Simulation summary

MACE-MPA-0 (machine-learned potential) gives a (100) slab of MnLaSi in P4/nmm (8.0 Å film) a surface formation energy of 0.84 J/m².